When an O atom (bonded to 2 Ga and 1 Zn; 2.97 Å from the defect) at interstitial H (charge -1; as a hydroxyl; nearest metals Ga at 2.4 Å, Zn at 2.6 Å, In at 2.6 Å, Ga at 3.0 Å and Ga at 3.1 Å) in low-density amorphous structure of InGaZnO$_{4}$ at 4.75 grams per cubic centimetre is calculated with LAK on r2SCAN geometries (remark: such values missed their lab check; a learned potential made the glass; metals trap two of the electrons, and in HSE06 such forms are almost never as stable as charge +1; includes a lasting rearrangement of the glass), the ¹⁷O NMR quadrupolar coupling parameter C_Q is 4.40 MHz.